DFT results

Al2S2ClBr [Cm]
functional: r2SCAN+D3(BJ)
volume: 25 Å³ per atom

InMg₂NaS₂Se₂ [Fmm2, #42]
functional: vdW-DF3-opt2
volume: 26 Å³ per atom